Q: What does r2SCAN on r2SCAN+rVV10 geometries give for an F atom (bonded to W; one of 3 alike) of intact adsorbed WF6 on amorphous Al2O3 surface at a coverage of 7.2 F atoms per nm² (surface coverage 0.90 nm⁻²) (remark: one small patch, and a learned potential made the glass; the surface is metastable, as it has a lower form; a bond of the surface opens)?
A: The ground-state QTAIM charge of F is -0.55 e and the range of initial-state F 1s core-level shifts among like atoms (max − min) is 0.37 eV.

Task: estimate the r2SCAN on r2SCAN+rVV10 geometries result for an F atom (bonded to Ta; F-Ta 1.87 Å; one of 4 alike) of intact adsorbed TaF5 on amorphous SiO2 bearing 4.1 OH groups per square nanometer (surface coverage 0.69 nm⁻²) (remark: one small patch, and a learned potential made the glass; the surface is metastable, as it has a lower form).
Answer: ground-state QTAIM charge of F -0.63 e, F Bader charge (core-hole state, incl. hole charge) 0.07 e, Bader electrons gained by the adsorbate upon core-hole creation (overestimates the charge transfer) 0.09 and range of initial-state F 1s core-level shifts among like atoms (max − min) 0.24 eV

Q: What does r2SCAN on r2SCAN+rVV10 geometries give for an F atom (in ClF, which has no bond to the surface; bonded to Cl; accepting an H bond from O) of reacted ClF3 (split into ClF (with no bond to the surface) and 2 × F (on Hf)) on amorphous HfO2 with 6.7 OH per nm² (coverage 0.84 per nm²) (remark: one small patch, and a learned potential made the glass; other products may be lower)?
A: The ground-state QTAIM charge of F is -0.48 e.

Task: estimate the r2SCAN on r2SCAN+rVV10 geometries result for an F atom (in F3S; bonded to S; one of 3 alike) of reacted SF6 (split into F3S (on Ru), 2 × F (on Al and Ru) and F (on Al)) on pristine RuAl (110) facet (surface coverage 1.00 nm⁻²) (remark: other products may be lower).
Answer: ground-state QTAIM charge of F -0.66 e, F Bader charge (core-hole state, incl. hole charge) 0.01 e, Bader electrons gained by the adsorbate upon core-hole creation (overestimates the charge transfer) 0.78 and range of initial-state F 1s core-level shifts among like atoms (max − min) 0.14 eV

Q: What does r2SCAN on r2SCAN+rVV10 geometries give for an F atom (in F5Mo; bonded to Mo) of the adsorbed product of the step MoF6 → MoF5* + F* on clean Ru(0001) surface (surface coverage 0.99 nm⁻²) (remark: the product may have lower forms)?
A: The ground-state QTAIM charge of F is -0.58 e, the F Bader charge (core-hole state, incl. hole charge) is 0.02 e and the Bader electrons gained by the adsorbate upon core-hole creation (overestimates the charge transfer) is 0.78.

Task: estimate the r2SCAN on r2SCAN+rVV10 geometries result for an F atom (bonded to W; one of 4 alike) of intact adsorbed WF6 on bare amorphous InGaZnO4 (coverage 0.86 per nm²) (remark: one small patch, and a learned potential made the glass; partly dissociated, with a bond stretched by over 18%; a bond of the surface opens).
Answer: ground-state QTAIM charge of F -0.56 e and range of initial-state F 1s core-level shifts among like atoms (max − min) 0.50 eV